Simulation summary

PBEsol+SOC run on Ba4Po3S [No. 221] finished: electron band mass = 0.31 m_e
PBEsol run on Cr2Fe [Cmcm] (remark: without LO-TO splitting) finished: maximum zone-center phonon frequency (no LO-TO splitting) = 327 cm-1
MACE-MPA-0 (machine-learned potential) run on NbRu3Si4 [R3] finished: lowest zone-centre optic mode frequency (negative when imaginary) = 129.2 cm-1
HSE06 run on yttrium palladium borocarbide (YPd2B2C) [No. 139] finished: density of states within about 0.2 eV of the Fermi energy = 0.385 states/eV per atom
PET-MAD-S 1.6 (machine-learned potential) run on PtPdCl6 [No. 148] (remark: without LO-TO splitting) finished: maximum zone-center phonon frequency (no LO-TO splitting) = 318 cm-1
rVV10 run on NbReS3Se [P3m1] finished: lowest zone-centre optic mode frequency (negative when imaginary) = 26.57 cm-1
PBEsol+DMFT run on PbFeF6 [No. 148] finished: max. long-lived d moment (PM state) = 4.440 Bohr magnetons, largest instantaneous d-electron local moment = 4.508 Bohr magnetons
r2SCAN run on Ba3Sr [Fm-3m] finished: density of states within about 0.2 eV of the Fermi energy = 1.470 states/eV per atom, mean Fermi velocity ⟨vF⟩ = 2.633 10⁵ m/s, intraband plasma frequency ωp (isotropic average) = 2.465 eV, direction-averaged resistivity scaling figure of merit (ρ0λ) = 27.65 10⁻¹⁶ Ω m²
PBEsol run on NbCoPdSi2 [I-4m2] finished: density of states within about 0.2 eV of the Fermi energy = 0.659 states/eV per atom, spin polarization around the Fermi energy = 19.67 %, G_Hill = 78.77 GPa, E_VRH = 209.5 GPa, elastic constant C11 = 277.6 GPa, elastic constant C12 = 167.5 GPa
HSE06 run on Sn3PtBa [No. 107] finished: calculated bandgap = 0.00 eV
SCAN+rVV10 run on AuTa [No. 67], at 20 GPa finished: density of states within about 0.2 eV of the Fermi energy = 0.603 states/eV per atom, mean Fermi velocity ⟨vF⟩ = 5.435 10⁵ m/s
HSE06 run on SrRu2S4O2 [C2] finished: density of states within about 0.2 eV of the Fermi energy = 0.150 states/eV per atom
PBEsol run on Al2BPAs2 [No. 156], +1% biaxial strain in the (0001) plane finished: strain energy Es = 1.911 meV per atom, mean biaxial stress (tension positive) = 1.619 GPa
PBE0 run on Hg4Cd2STe5 [No. 156], +1% uniaxial strain along [1-100] (remark: doubtful) finished: calculated bandgap = 0.45 eV
r2SCAN run on Mg2ZnCdSe4 [Cm], +3% biaxial strain in the (010) plane finished: lattice parameter a = 14.34 Å, unit-cell edge length b = 4.084 Å, unit-cell parameter c = 7.466 Å, crystallographic density Dx = 4.183 g cm⁻³, average nearest-neighbor distance = 2.554 Å, minimum first-shell coordination distance d_min of Se = 2.500 Å
LAK run on SnSc2Mg [No. 123] finished: density of states within about 0.2 eV of the Fermi energy = 1.021 states/eV per atom, mean Fermi velocity ⟨vF⟩ = 2.803 10⁵ m/s
r2SCAN run on Al4AsSe3 [No. 139], on the lattice of Al4AsS3 (remark: without LO-TO splitting) finished: maximum zone-center phonon frequency (no LO-TO splitting) = 288 cm-1
PBEsol run on InNaRb2I4 [No. 10], +1.5% biaxial strain in the (100) plane, other dimensions held finished: strain energy Es = 1.714 meV per atom, mean biaxial stress (tension positive) = 0.418 GPa
PBEsol+D3 run on Cd2Hg2Se3Te [R3m] finished: volume per atom = 28.6 A^3/atom
HSE06 run on CuGaAl [P4/nmm] finished: density of states within about 0.2 eV of the Fermi energy = 0.260 states/eV per atom
revTPSS run on Cr2Mn3Al [P4/mmm] finished: calculated bandgap = 0.00 eV
r2SCAN run on AgInSnTe4 [I-4] finished: lattice parameter a = 6.316 Å, unit-cell parameter c = 12.36 Å, crystallographic density Dx = 5.739 g cm⁻³, average nearest-neighbor distance = 2.795 Å
PBEsol run on Pd3Pt6ScY2 [No. 12] finished: volume per atom = 16.3 A^3/atom
r2SCAN run on CdSrBa2S4 [No. 10] finished: E_f = -1.95 eV atom⁻¹
r2SCAN run on magnesium pyrovanadate (Mg2V2O7) [No. 2], -2% biaxial strain in the (010) plane finished: calculated smallest direct gap = 3.110 eV
r2SCAN run on Pt2PdV [No. 123] finished: crystallographic density Dx = 15.46 g cm⁻³, average nearest-neighbor distance = 2.748 Å, average distance between Pt and its 12 nearest neighbours = 2.750 Å, average distance between Pd and its 12 nearest neighbours = 2.750 Å
HSE06 run on B4PAsSb2 [Pmm2] finished: calculated bandgap = 0.91 eV
MS2 run on BiSnIn2Cu [No. 156], on the lattice of AuIn2SnBi finished: calculated bandgap = 0.00 eV
GW (G₀W₀@PBE) run on GaIn2P3 [No. 156], -2.25% biaxial strain in the (0001) plane finished: calculated smallest direct gap = 1.226 eV
AM05 run on PtBaTeO6 [No. 149] finished: relative permittivity εr (electronic contribution, averaged over directions) = 4.314, static refractive index n(0) averaged over directions = 2.077, birefringence (ne − no) = -0.376
LDA run on At2Cl [C2] finished: lowest zone-centre optic mode frequency (negative when imaginary) = 19.82 cm-1
LDA+U run on FeCsF6 [No. 166], on the lattice of CsOsF6 finished: magnetic moment per atom = 0.38 μB/atom